LaAgTi₂O₆ [P4/mmm, no. 123] by HSEsol → theoretical lowest direct bandgap 3.533 eV
Ti₂SiGeO₈ [Immm, no. 71] by DFT (LDA) → theoretical lowest direct bandgap 1.083 eV